Calculated properties

tetragonal Bi1 O1 Sb1 Sr4 in #107 by DFT-r2SCAN → crystal density 5.273 g/cm3, mean nearest-neighbour (NN) spacing 2.883 Å, lattice parameter a 4.987 Å, lattice parameter c 17.66 Å, average Sb-site bond length (13 nearest neighbors) 3.673 Å
monoclinic Al2 Br1 Cu1 Se3 in #8 by DFT-PBEsol → cell volume per atom 23.9 Å^3/atom
monoclinic Ag2 O4 Si1 Zn1 in #7, uniaxial [001] strain of +1%, laterally clamped by SG4 → calculated E_gap 0.57 eV
NbSe2Br2 in C2/m, on the lattice of NbSe2I2 by HSE06+D3 → lowest Γ-point phonon frequency excluding acoustic modes (imaginary reported as negative) 40.64 1/cm
trigonal Bi4 S3 Sb2 in #164, +2.25% biaxial strain parallel to (0001), zero out-of-plane strain by PET-OMat-S+D3(BJ) (machine-learned potential) → E_strain 10.16 meV per atom, mean biaxial stress (tension positive) 2.475 GPa
Ag2In2SSe3 in C2 by HISS → cell volume per atom 27.0 Å^3/atom
tetragonal Ag1 B1 S2 in #122 by AM05 → mh* (harmonic average over directions) 0.768 m₀
Ag2CuAl3 in P3m1 by optB88-vdW → cell volume per atom 16.3 Å^3/atom
orthorhombic Au1 Cl1 Cs2 in #63 by BEEF-vdW (remark: doubtful: it relaxed to a cell whose proportions differ from the given one's by over 8%) → cell volume per atom 47.2 Å^3/atom
tetragonal Fe1 Sn4 in #139 by PET-OMat-S (machine-learned potential) → Debye temperature (elastic) 247.7 K
MgZn4S4Se in R3m, +2% biaxial strain in the (0001) plane by DFT-r2SCAN (remark: without LO-TO splitting) → ω_max(Γ) 382 1/cm
tetragonal Be2 Cu1 In1 Te4 in #121 by DD-r2SCANH → calculated E_gap 1.64 eV